Computed values

We ran r2SCAN+rVV10 on the (0001) face of beta-Si3N4 bearing, per square nanometer, 6.0 F and 6.0 NH, then modified by adsorption of 1.3 HF per square nanometer (1.50 nm^2 surface supercell) (remark: a rebuilt layer, which a real surface needn't reach) and found that its vacuum level shift relative to the unmodified surface, referenced to the electrostatic potential deep in the slab is -0.23 eV.

When F adsorbed on clean AlN(10-10), coverage 8.6 nm⁻² (0.93 nm^2 surface supercell) is calculated with HSE06//r2SCAN+rVV10 (remark: a rebuilt layer, which a real surface needn't reach), the vacuum level shift relative to the unmodified surface, referenced to the electrostatic potential deep in the slab is 3.41 eV.

We ran RPBE//r2SCAN+rVV10 on Br-for-H exchanged 4H-SiC(0001) (9.2 per nm²) starting from one H on every top Si (0.98 nm^2 surface supercell) (remark: a rebuilt layer, which a real surface needn't reach; on the hexagonally stacked one of this polytype's two terraces; r2SCAN+rVV10 missed its lab check on level shifts) and found that its vacuum level shift relative to the unmodified surface, referenced to the electrostatic potential deep in the slab is 0.19 eV.